r²SCAN run on near-interface C dangling bond with three Si back-bonds at Al2O3/4H-SiC(0001), 1.0 Å into the 4H-SiC from interface 2, the C face, (000-1), of 4H-SiC against Al2O3, total charge +1, reaction: among the atoms of C-H + H in a bond of the channel, a step that breaks C-Si, C-H and Si-H and forms C-H, C-Si and O-Al (remark: one path at one site in one model; a more direct path may be much lower; the same calculation in HSE06 missed its lab check) finished: energy of the transition state relative to the neutral dangling bond alone, H2 in the gas and a hole at the valence edge of 4H-SiC = -0.52 eV